Simulation summary

olivine cobalt(III) phosphate, Ni-on-Co substitution, x_Ni = 25% by HSE06 (remark: not the ground state; doubtful: two programs disagree under PBEsol) -> total spin moment ms of the cell 13 Bohr magnetons, largest on-site spin moment 3.179 Bohr magnetons
Cu2ZnSnO4 [C2/m], neutral Sn vacancy, 32-atom cell by r2SCAN+D3(BJ) -> total spin moment ms of the cell 4 Bohr magnetons, largest on-site spin moment 0.372 Bohr magnetons
ordered In0.125Ga0.875P0.25As0.75 [Cmm2, orthorhombic], neutral As vacancy (site 2 of 3), 32-site supercell by LDA (remark: doubtful) -> total spin moment ms of the cell 0.266 Bohr magnetons, largest on-site spin moment 0.028 Bohr magnetons
Zn3Mo2O9 [P2_1/m, monoclinic], Ga-on-Mo substitution (site 2 of 2), 1 of 4 replaced by LDA (remark: doubtful: the moment doesn't fit the electron count, so bands are partly filled on this k-mesh) -> total spin moment ms of the cell 2.851 Bohr magnetons, largest on-site spin moment 0.557 Bohr magnetons
trirutile Ta2VO6, Sb-on-vanadium substitution, 1 of 4 replaced by r2SCAN+rVV10 (remark: not the ground state; doubtful: the moment doesn't fit the electron count, so bands are partly filled on this k-mesh) -> total spin moment ms of the cell 8.875 Bohr magnetons, largest on-site spin moment 2.229 Bohr magnetons
Na2LiIrCl6 [R3], neutral H interstitial, 40-atom cell by r²SCAN -> total spin moment ms of the cell 1 Bohr magnetons
Fe2SnBiO6 [R3, rhombohedral], Ir-on-Fe substitution (3-fold site), 1 of 8 replaced by HSE06 (remark: not the ground state) -> total spin moment ms of the cell 31 Bohr magnetons, largest on-site spin moment 4.082 Bohr magnetons
TiAl2Cl8 [C2/c], Ta substituting for Ti, 1 in 4 by rVV10 -> total spin moment ms of the cell 9 Bohr magnetons, largest on-site spin moment 1.784 Bohr magnetons
scheelite scandium vanadate, Re-on-vanadium substitution, 1 of 8 replaced by BLYP+U -> total spin moment ms of the cell 1.999 Bohr magnetons, largest on-site spin moment 1.287 Bohr magnetons
WVS3Te [P3m1, trigonal], neutral vanadium vacancy (6-fold site), 36-site supercell by HSE06+D3(BJ) -> total spin moment ms of the cell 3.245 Bohr magnetons, largest on-site spin moment 1.255 Bohr magnetons
c-indium(III) oxide, Sr-on-In substitution (site 2 of 2), 1 of 16 replaced by r²SCAN -> total spin moment ms of the cell 1 Bohr magnetons, largest on-site spin moment 0.089 Bohr magnetons
Ga3Al3P4As2 [Cm, monoclinic], neutral P vacancy (site 2 of 4), 36-site supercell by r²SCAN (remark: doubtful) -> total spin moment ms of the cell 0.185 Bohr magnetons, largest on-site spin moment 0.017 Bohr magnetons
ordered W0.2Mo0.8S0.8Se1.2, As-on-S substitution (site 4 of 4) in a sheet, x_As = 25% by WC (remark: doubtful) -> total spin moment ms of the cell 0.001 Bohr magnetons, largest on-site spin moment 0.000 Bohr magnetons
NbOBrI2 [C2], neutral Br vacancy, 30-atom cell by optPBE-vdW -> total spin moment ms of the cell 1.003 Bohr magnetons
Rb2Mn3S4 [C2/m, monoclinic], neutral native Mn interstitial, 36-site supercell by r²SCAN (remark: not the ground state) -> total spin moment ms of the cell 63 Bohr magnetons, largest on-site spin moment 4.369 Bohr magnetons
beta-NaFeO2-type zinc germanium nitride, vanadium-on-Ge substitution, 1 of 8 replaced by LDA+U -> total spin moment ms of the cell 1 Bohr magnetons, largest on-site spin moment 1.000 Bohr magnetons